transition-state theory on PBEsol with r²SCAN+rVV10's prefactor gives a single Au adatom at an A step (with a square microfacet) of Zn(0001) (remark: the same calculation in r2SCAN+rVV10 missed its lab check on barriers) a rate constant k(25 °C) per path for hops along the step's lower edge of 2.7e+06 s⁻¹, a rate constant k(100 °C) per path for hops along the step's lower edge of 4.1e+07 s⁻¹, a rate constant k(250 °C) per path for hops along the step's lower edge of 9e+08 s⁻¹ and a rate constant k(400 °C) per path for hops along the step's lower edge of 5e+09 s⁻¹.
transition-state theory on PBEsol predicts that an isolated Ag adatom at the B-type step (triangular microfacet) on Rh(111) (remark: the same calculation in r2SCAN+rVV10 missed its lab check on barriers) has a rate constant k(25 °C) per path for hops along the step's lower edge of 31000 s⁻¹, a rate constant k(100 °C) per path for hops along the step's lower edge of 1.1e+06 s⁻¹, a rate constant k(250 °C) per path for hops along the step's lower edge of 6.9e+07 s⁻¹ and a rate constant k(400 °C) per path for hops along the step's lower edge of 6.7e+08 s⁻¹.
transition-state theory on RPBE with r²SCAN+rVV10's prefactor predicts that an isolated Ni adatom at the B-type step (triangular microfacet) on Ag(111) (remark: the same calculation in r2SCAN+rVV10 missed its lab check on barriers) has a rate constant k(25 °C) per path for hops along the step's lower edge of 4.1e+07 s⁻¹, a rate constant k(100 °C) per path for hops along the step's lower edge of 3.7e+08 s⁻¹, a rate constant k(250 °C) per path for hops along the step's lower edge of 4.5e+09 s⁻¹ and a rate constant k(400 °C) per path for hops along the step's lower edge of 1.8e+10 s⁻¹.
transition-state theory on RPBE with PBEsol's prefactor predicts that a Ru monomer at a close-packed step on Nb(110) (remark: the same calculation in r2SCAN+rVV10 missed its lab check on barriers; the adatom is metastable, as it's lower once it enters or rearranges the surface; the slab's magnetism may be an artefact) has a rate constant k(25 °C) per path for hops along the step's lower edge of 130000 s⁻¹, a rate constant k(100 °C) per path for hops along the step's lower edge of 3.6e+06 s⁻¹, a rate constant k(250 °C) per path for hops along the step's lower edge of 1.6e+08 s⁻¹ and a rate constant k(400 °C) per path for hops along the step's lower edge of 1.3e+09 s⁻¹.
transition-state theory on r²SCAN+rVV10 with RPBE's prefactor gives a single hafnium adatom at an A-type step, with its square microfacet, on Co(0001) (remark: this method missed its lab check on barriers; only a scale, as the barrier is under 3 kT) a rate constant k(250 °C) per path for hops along the step's lower edge of 1.3e+11 s⁻¹ and a rate constant k(400 °C) per path for hops along the step's lower edge of 2.2e+11 s⁻¹.
transition-state theory on PBEsol gives a single niobium adatom at an A-type step, with its square microfacet, on Pt(111) (remark: the same calculation in r2SCAN+rVV10 missed its lab check on barriers; the adatom is metastable, as it's lower once it enters or rearranges the surface) a rate constant k(25 °C) per path for hops along the step's lower edge of 2.1e-05 s⁻¹, a rate constant k(100 °C) per path for hops along the step's lower edge of 0.064 s⁻¹, a rate constant k(250 °C) per path for hops along the step's lower edge of 610 s⁻¹ and a rate constant k(400 °C) per path for hops along the step's lower edge of 97000 s⁻¹.
transition-state theory on PBEsol with r²SCAN+rVV10's prefactor gives an isolated In adatom at the B-type step (triangular microfacet) on Al(111) (remark: the same calculation in r2SCAN+rVV10 missed its lab check on barriers) a rate constant k(25 °C) per path for hops along the step's lower edge of 2.4e+07 s⁻¹, a rate constant k(100 °C) per path for hops along the step's lower edge of 2.2e+08 s⁻¹, a rate constant k(250 °C) per path for hops along the step's lower edge of 2.8e+09 s⁻¹ and a rate constant k(400 °C) per path for hops along the step's lower edge of 1.2e+10 s⁻¹.
transition-state theory on r²SCAN+rVV10 predicts that an isolated Ti adatom at the B-type step (triangular microfacet) on Ir(111) (remark: this method missed its lab check on barriers) has a rate constant k(25 °C) per path for hops along the step's lower edge of 360000 s⁻¹, a rate constant k(100 °C) per path for hops along the step's lower edge of 8.3e+06 s⁻¹, a rate constant k(250 °C) per path for hops along the step's lower edge of 2.9e+08 s⁻¹ and a rate constant k(400 °C) per path for hops along the step's lower edge of 2.1e+09 s⁻¹.
transition-state theory on PBEsol gives a Zr monomer at a close-packed step on Ta(110) (remark: the same calculation in r2SCAN+rVV10 missed its lab check on barriers) a rate constant k(25 °C) per path for hops along the step's lower edge of 1.3e+07 s⁻¹, a rate constant k(100 °C) per path for hops along the step's lower edge of 1.4e+08 s⁻¹, a rate constant k(250 °C) per path for hops along the step's lower edge of 2.3e+09 s⁻¹ and a rate constant k(400 °C) per path for hops along the step's lower edge of 1e+10 s⁻¹.
transition-state theory on PBEsol gives a single magnesium adatom at an A-type step, with its square microfacet, on Pd(111) (remark: the same calculation in r2SCAN+rVV10 missed its lab check on barriers) a rate constant k(25 °C) per path for hops along the step's lower edge of 2.1e+07 s⁻¹, a rate constant k(100 °C) per path for hops along the step's lower edge of 2.6e+08 s⁻¹, a rate constant k(250 °C) per path for hops along the step's lower edge of 4.4e+09 s⁻¹ and a rate constant k(400 °C) per path for hops along the step's lower edge of 2.1e+10 s⁻¹.
transition-state theory on r²SCAN+rVV10 with PBEsol's prefactor predicts that a single antimony adatom at an A-type step, with its square microfacet, on Hf(0001) (remark: this method missed its lab check on barriers; the program warned about an electronic state; the slab's magnetism may be an artefact) has a rate constant k(25 °C) per path for hops along the step's lower edge of 2.6e+07 s⁻¹, a rate constant k(100 °C) per path for hops along the step's lower edge of 2.4e+08 s⁻¹, a rate constant k(250 °C) per path for hops along the step's lower edge of 3.1e+09 s⁻¹ and a rate constant k(400 °C) per path for hops along the step's lower edge of 1.3e+10 s⁻¹.